crystal; space group; case; method; remark; result
CCCHC(C)O adsorbed on Al/Cu-terminated η2-CuAl(001) (axes b < c < a); -; -; rev-vdW-DF2; the surface itself rearranges; "nearest surface Al distance from adsorbate C 1.95 Å; nearest surface Cu distance from adsorbate C 1.93 Å; nearest surface Al distance from adsorbate O 1.83 Å; longest C-C bond length in the adsorbate 1.48 Å; carbon–hydrogen bond length in the adsorbate 1.09 Å; carbon–oxygen bond length in the adsorbate 1.33 Å"
tetragonal rutile tin(IV) oxide; -; Sb(Sn)-Ga(Sn) associate, charge +1, spin 1/2, about Cs symmetry, nucleus: Sn with 6 O at 2.05 to 2.09 Å, 4.72 Å from the atom with the most spin, mean of 2 alike; HSE06; the isotropic part lacks core polarization; "isotropic ¹¹⁹Sn hyperfine coupling constant A_iso 18.8 MHz; ¹¹⁹Sn dipolar hyperfine coupling T (A∥ = a_iso + 2T) -1.07 MHz"
diffusion of the pair of substitutional S and a vacancy on Si sites along the coincidence interface of tetragonal MoSi2(110) with N-terminated TiN(111); -; matched at 4:9 surface cells, rotated by 0.1°, TiN strained by 0.9% and 0.6%; RPBE; "the same calculation in r2SCAN missed its lab check; an idealized interface"; "migration barrier along [-111] 1.66 eV; E_a for in-plane migration perpendicular to [-111] 1.66 eV; excess migration barrier over bulk for the easiest direction 0.61 eV; migration barrier in the easiest direction minus the bulk's, plus the segregation energy -0.74 eV"
Mg3CdTe4; P-43m; Ta on Mg's site, an ordered alloy; HSE06; a charge may not be stable; "q_max (stable charge states) 3 e; lower end of the stable charge-state range -1 e"
bare, distorted (100) surface of cubic TaN; -; "C atom (bonded to 2 H and 2 C; 2.7 Å above the adsorbate-free surface's top heavy atom) of intact adsorbed BuSH, adsorbate coverage of 0.65 per nm²"; RPBE ΔSCF on r²SCAN+rVV10 geometries; "its lab check passed, but had no case like this; the thin slab distorts; the surface is metastable, as it has a lower form; the slab is probably too thin, so it may be 0.4 eV off; the hole is probably overscreened in this small cell"; C 1s binding energy (referenced to the Fermi level, calibrated to one measured line) 286.02 eV
silylated SiO2 (α-cristobalite, (101) face) with 2.4 –OSi(CH₃)₃ and 2.4 residual OH per nm²; -; "C atom (in a molecule with no bond to the surface; bonded to N and 2 C; C-N 1.37 Å, C-C 1.40 to 1.41 Å) of intact adsorbed benzotriazole, adsorbate coverage of 0.61 per nm²"; r²SCAN on r²SCAN+rVV10 geometries; one of several forms of this termination; "ground-state q_Bader(C) 0.45 e; final-state Bader charge of C, including the core-hole charge -0.82 e; extra electrons in the adsorbate's Bader volumes with the core hole relative to the ground state (overestimate of charge transfer) 0.08"
gas-phase protolysis Sc(MeCp)3 + HI → Sc(MeCp)2I + MeCpH; -; MeCpH: 1-methylcyclopentadiene; PW6B95-D3(BJ)//ωB97X-D3(BJ); the same calculation in ωB97M-V missed its lab check on activation energies; singlet TS enthalpy relative to isolated reactants (T = 298 K) 2.2 kJ/mol
NH3 adsorbed on Rh(111) precovered with 1.3 hfac per nm²; -; 1.57 nm² cell, hfac: hexafluoroacetylacetonate; rev-vdW-DF2; "this method missed its lab check on clean surfaces; the clean surface's cell may differ in width"; adsorption energy difference from the bare surface (positive if weaker) -0.52 eV